First-principles data

Ni$_{2}$HfSn in P6$_{3}$/mmc; r²SCAN; electrons per atom (filled shells, Ni 3d) 8.9; band centre from the Fermi level (filled shells, Ni 3d) -2.22 eV; electrons per atom (filled shells, Hf 5d) 3.1; band centre from the Fermi level (filled shells, Hf 5d) -2.72 eV; electrons per atom (filled shells, Sn 5s) 1.3; band centre from the Fermi level (filled shells, Sn 5s) -8.69 eV